Compound  Functional  Shortest O–Mo bond length between adsorbate and surface [angstrom]
O adatom on Mo(321)  rev-vdW-DF2  2.02